DFT results

When a free-standing (100) film of 6 cation layers cut from antipolar orthorhombic (Pbca) ZrO2 (indexed on a 10.1 × 5.3 × 5.1 Å cell, with 1 H2O taken up on each face per 27 Å² cell) is calculated with r2SCAN on r2SCAN+rVV10 geometries (remark: not checked against measurements), the energy relative to the bulk monoclinic (P21/c) phase and free H2O at 0 K is 264.5 meV per cation and the energy of the crystal that it was cut from relative to the bulk monoclinic (P21/c) phase is 39.8 meV per cation.

When a free-standing (100) film of 6 cation layers cut from non-polar orthorhombic (Pbcn) Hf0.5Zr0.5O2 (indexed on a 4.9 × 5.7 × 5.2 Å cell, Hf and Zr in alternate planes, with 1 H2O taken up on each face per 30 Å² cell) is calculated with r2SCAN on r2SCAN+rVV10 geometries (remark: not checked against measurements), the energy relative to the bulk monoclinic (P21/c) phase and free H2O at 0 K is 392.6 meV per cation and the energy of the crystal that it was cut from relative to the bulk monoclinic (P21/c) phase is 107.4 meV per cation.

When an m-HfO₂ (110) slab in vacuum (P21/c, 8 cation layers) (with 2 adsorbed H₂O per face in a 38 Å² surface unit cell) is calculated with PBEsol on r2SCAN+rVV10 geometries (remark: not checked against measurements), the energy relative to the bulk monoclinic (P21/c) phase and free H2O at 0 K is 36.7 meV per cation.